formula; case; theory; remark; log10(R_Ru(0001)/R_SiO2) for uptake at 250 °C; log10(R_Ru(0001)/R_SiO2) for uptake at 400 °C; log10(R_Ru(0001)/R_SiO2) for uptake at 550 °C
clean ruthenium (0001) versus OH-terminated amorphous SiO2 (4.1 OH/nm²); "initial uptake of MoCl5 after the inhibitor 3-hexyne (100 Pa; a layer with a one-molecule gap in each cell wherever it stays), p_precursor = 10 Pa"; transition-state theory on optB88-vdW//r2SCAN+rVV10 (no better than guessing on published processes); "r2SCAN+rVV10 missed its lab check on sticking probabilities; first steps on ideal surfaces, not a film's selectivity; one patch of a glass that a learned potential made; the slab has a lower form; this approach missed its lab check on selectivity; uptake on Ru(0001) may be too high; uptake on SiO2 may be too low"; 0.0; 0.4; 1.0